First-principles data

Compound  Symmetry  Functional  Density [g/cm³]  Mean distance to the nearest neighbour [Å]  Lattice constant a [Å]  Lattice constant c [Å]  Mean distance from the Hg site to its 8 nearest neighbours [Å]
Hg$_{3}$Ru$_{2}$Y  P6/mmm  r²SCAN  11.96  2.869  5.592  4.575  2.798